{"formula": "non-crystalline Hf2Si2O5N2", "case": "reaction Hf-O + H2 → Hf-H + H-O of one molecule with one Hf-O bond, at one 2.11 Å bond picked for a low product, with the attacked Hf bonded to 4 O and 2 N, and the leaving O to 3 Hf at angles of 91° and 122° to the bond", "xc": "r²SCAN+rVV10", "remark": "not checked against measurements; a learned potential made the glass; the search is unsure in glasses with a metal", "energy of the pre-reaction complex relative to the gas-phase molecule and the bare glass [eV]": 0.83}
{"formula": "amorphous SiBCN with 8 at.% H (Si28B24N54C8H10 model)", "case": "reaction Si-N + HBr → Si-Br + H-N of one molecule with one Si-N bond, a single 1.67 Å bond taken as typical, Si under attack has 3 Si–N and 1 Si–C bonds, leaving N bridges 3 Si with angles of 124° and 140° to the attacked bond", "xc": "PBE0-D3(BJ) on r²SCAN+rVV10 geometries", "remark": "not checked against measurements; the glass is a bond-switching model; other bonds change too; this glass's gap and easiest reactions may be those of defects", "energy of the pre-reaction complex relative to the gas-phase molecule and the bare glass [eV]": 6.11}
{"formula": "amorphous TiO2", "case": "reaction Ti-O + H2S → Ti-SH + H-O of one molecule with one Ti-O bond, at one 1.96 Å bond picked as typical, with the attacked Ti bonded to 6 O, and the leaving O to 3 Ti at angles of 99° and 102° to the bond", "xc": "PBE0-D3(BJ) on r²SCAN+rVV10 geometries", "remark": "not checked against measurements; a learned potential made the glass; other bonds change too; the search is unsure in glasses with a metal", "energy of the pre-reaction complex relative to the gas-phase molecule and the bare glass [eV]": 2.29}
{"formula": "amorphous hydrogenated silicon-rich nitride (SiN:H) with 13 atomic percent hydrogen (simulation cell Si52N56H16)", "case": "reaction Si-N + HCl → Si-Cl + H-N of one molecule with one Si-N bond, at one 1.76 Å bond picked for a low product, with the attacked Si bonded to 1 H, 2 N and 1 Si, and the leaving N to 3 Si at angles of 119° and 125° to the bond", "xc": "rev-vdW-DF2 on r²SCAN+rVV10 geometries", "remark": "not checked against measurements; the glass is a bond-switching model", "energy of the pre-reaction complex relative to the gas-phase molecule and the bare glass [eV]": -0.37}
{"formula": "BSG (Si30B8O72, B:Si = 4:15)", "case": "reaction Si-O + H2 → Si-H + H-O of one molecule with one Si-O bond, r(Si–O) = 1.62 Å, θ(Si–O–B) = 136°, one bond selected for low ETS, attacked Si CN = 4 (O), leaving O CN = 1 (B) + 1 (Si)", "xc": "r²SCAN on r²SCAN+rVV10 geometries", "remark": "not checked against measurements; the glass is a bond-switching model", "energy of the pre-reaction complex relative to the gas-phase molecule and the bare glass [eV]": -0.04}
{"formula": "amorphous GeSe2", "case": "reaction Ge-Se + HF → Ge-F + H-Se of one molecule with one Ge-Se bond, at one 2.56 Å bond picked for a low transition state, with the attacked Ge bonded to 2 Se, and the leaving Se to 2 Ge at an angle of 111° to the bond", "xc": "PBE0-D3(BJ) on r²SCAN+rVV10 geometries", "remark": "not checked against measurements; a learned potential made the glass", "energy of the pre-reaction complex relative to the gas-phase molecule and the bare glass [eV]": -0.07}
{"formula": "amorphous SiCN:H dielectric whose H atomic fraction is 21% (represented by Si46N32C26H28)", "case": "reaction Si-H + HCl → Si-Cl + H2 of one molecule with one Si-H bond, at one 1.49 Å bond picked for a low transition state and for a low product, with the attacked Si bonded to 1 H, 2 N and 1 C, and the leaving H to 1 Si", "xc": "rev-vdW-DF2 on r²SCAN+rVV10 geometries", "remark": "not checked against measurements; the glass is a bond-switching model; this glass's gap and easiest reactions may be those of defects", "energy of the pre-reaction complex relative to the gas-phase molecule and the bare glass [eV]": -0.18}
{"formula": "amorphous TeO2", "case": "reaction Te-O + NH3 → Te-NH2 + H-O of one molecule with one Te-O bond, at one 1.95 Å bond picked for a low transition state, with the attacked Te bonded to 4 O, and the leaving O to 2 Te at an angle of 134° to the bond", "xc": "PBE0-D3(BJ) on r²SCAN+rVV10 geometries", "remark": "not checked against measurements; a learned potential made the glass", "energy of the pre-reaction complex relative to the gas-phase molecule and the bare glass [eV]": 0.03}
{"formula": "amorphous SiO2 containing one OH for every six silicon atoms (simulated as Si36O75H6)", "case": "reaction Si-O + HBr → Si-Br + H-O of one molecule with one Si-O bond, at a typical Si–O–Si linkage of 156°, breaking bond 1.61 Å, target Si bonded to 4 O, leaving O to 2 Si", "xc": "PBE0-D3(BJ) on r²SCAN+rVV10 geometries", "remark": "not checked against measurements; the glass is a bond-switching model", "energy of the pre-reaction complex relative to the gas-phase molecule and the bare glass [eV]": -0.07}
{"formula": "amorphous HfSiO4", "case": "reaction Si-O + NH3 → Si-NH2 + H-O of one molecule with one Si-O bond, at one 1.59 Å bond picked as typical, with the attacked Si bonded to 4 O, and the leaving O to 1 Si and 1 Hf at an angle of 157° to the bond", "xc": "r²SCAN+rVV10", "remark": "not checked against measurements; a learned potential made the glass; other bonds change too; the search is unsure in glasses with a metal", "energy of the pre-reaction complex relative to the gas-phase molecule and the bare glass [eV]": -1.77}
{"formula": "hydrogenated amorphous silicon, with 10% H (modelled as H12Si108)", "case": "reaction Si-Si + HBr → Si-Br + H-Si of one molecule with one Si-Si bond, at one 2.33 Å bond picked for a low transition state, with the attacked Si bonded to 4 Si, and the leaving Si to 4 Si at angles of 89°, 111° and 134° to the bond", "xc": "r²SCAN on r²SCAN+rVV10 geometries", "remark": "not checked against measurements; a learned potential made the glass; some cells of the glass have a lower form", "energy of the pre-reaction complex relative to the gas-phase molecule and the bare glass [eV]": -0.08}
{"formula": "amorphous TiSi2O6", "case": "reaction Si-O + H2O → Si-OH + H-O of one molecule with one Si-O bond, at one 1.64 Å bond picked for a low product, with the attacked Si bonded to 4 O, and the leaving O to 1 Si and 1 Ti at an angle of 140° to the bond", "xc": "rev-vdW-DF2 on r²SCAN+rVV10 geometries", "remark": "not checked against measurements; a learned potential made the glass; other bonds change too; the search is unsure in glasses with a metal", "energy of the pre-reaction complex relative to the gas-phase molecule and the bare glass [eV]": -0.99}
{"formula": "non-crystalline GeSe", "case": "reaction Ge-Ge + HCl → Ge-Cl + H-Ge of one molecule with one Ge-Ge bond, one selected 2.58 Å bond with a low TS, the attacked Ge bonded to 3 Se and 1 Ge, the leaving Ge bonded to 1 Se and 2 Ge at 93° and 97° to the bond", "xc": "PBE0-D3(BJ) on r²SCAN+rVV10 geometries", "remark": "not checked against measurements; a learned potential made the glass", "energy of the pre-reaction complex relative to the gas-phase molecule and the bare glass [eV]": 0.29}
{"formula": "amorphous silicon oxycarbide with 9% C and no H (modelled as Si42C10O64)", "case": "reaction Si-C + CH3OH → Si-OCH3 + H-C of one molecule with one Si-C bond, at one 1.94 Å bond picked for a low transition state, with the attacked Si bonded to 3 O and 1 C, and the leaving C to 4 Si at angles of 106°, 110° and 114° to the bond", "xc": "r²SCAN+rVV10", "remark": "not checked against measurements; the glass is a bond-switching model", "energy of the pre-reaction complex relative to the gas-phase molecule and the bare glass [eV]": -0.74}